1. (110) Bi2Si2O7 surface (C2/m), d_slab = 16.7 Å: DFT-PBEsol electron affinity χ 3.73 eV
2. (100) Cs2PtF4Cl2 surface (I4/mmm), d_slab = 3.5 Å: DFT-r2SCAN electron affinity χ 4.23 eV